Simulation summary

In<sub>2</sub>Ir in Fm-3m, (331) slab / DFT (r2SCAN) / surface energy 1.08 J/m²
rock-salt MnTe in Fm-3m, (111) surface / DFT (r2SCAN) (remark: may be polar) / surface energy 1.23 J/m²
CaRu2Ga3 in Cmcm, (130) surface / DFT (r2SCAN) / surface energy 1.38 J/m²
F<sub>8</sub>SrY<sub>2</sub> in C2/m, (401) slab / DFT (r2SCAN) / surface energy 0.58 J/m²